[harmonic phonons (r2SCAN+U, with PBEsol+U's Born charges)] CoPt₃O₆ (#65), element: Co: 1D u_rms(Co) at 0 K (r2SCAN+U) = 0.0438 Å, 1D u_rms(Co) at 298 K (r2SCAN+U) = 0.081 Å